Computed values

Formula; Space group; Case; Theory; Volume per atom [A^3/atom]
InAl2Sb3; P3m1; at 1.5 GPa; PBEsol; 30